With DFT-PBE, we obtain for an atomically thin sheet of Sn2S3Se (remark: doubtful: the cells may differ in a second way, such as a distortion that only some of them made, so their differences needn't come from the stated change) an electron affinity of 5.39 eV.

With SCAN, we obtain for TaScCa2O6 (Pmm2, no. 25) a volume of 13.1 Å³/atom.